CuNiRu₂ (110) [P4/mmm, tetragonal], 9.0 Å film by vdW-DF3-opt2 (remark: doubtful: it includes the strain energy of another functional's geometry) → surface formation energy 2.74 J/m2